Simulation summary

Task: estimate the r2SCAN meta-GGA result for B on Ge's site next to interstitial Li in diamond-cubic Ge (Fd-3m) (at the measured lattice, charge 0, C3v symmetry, local vibrational mode: the 3rd highest of 4, 2-fold degenerate) (remark: may depend on the cell's size and k-points).
Answer: harmonic vibrational frequency 388 1/cm and harmonic frequency with ⁶Li replacing ⁷Li at the defect's Li site 415 1/cm

Q: What does optB86b-vdW on r2SCAN geometries give for vacancy-assisted Pd migration in tetragonal Ti<sub>2</sub>N (P4<sub>2</sub>/mnm, no. 136) (substitutional on the Ti site, paired with a Ti vacancy, chemical potentials limited by the elemental phases or spontaneous vacancy formation, competing compounds neglected) (remark: the same calculation in r2SCAN missed its lab check; diffusion in real samples may be far faster)?
A: The activation energy of diffusion with equilibrium vacancies, Ti-rich is 5.61 eV and the activation energy of diffusion with equilibrium vacancies, N-rich is 3.43 eV.

Task: estimate the rev-vdW-DF2 result for cyclo[CH<sub>2</sub>CH<sub>2</sub>CH<sub>2</sub>CHCH]* on Al-terminated NiAl(100) (remark: this method missed its lab check on binding energies).
Answer: Gibbs free energy change on adsorption (harmonic) at 200 °C and 10 Pa -0.49 eV, Gibbs free energy change on adsorption (harmonic) at 300 °C and 10 Pa -0.22 eV and Gibbs free energy change on adsorption (harmonic) at 400 °C and 10 Pa 0.06 eV

Q: What does r2SCAN+rVV10 give for polar orthorhombic (Pca21) HfO2 with Tb on 6.25% of the cation sites and compensating vacancies on 1.56% of the O sites (stress-free, one quasi-random Hf30Tb2O63 cell)?
A: The density ρ is 10.339 g/cm3 and the effective polar phonon frequency is 303 1/cm.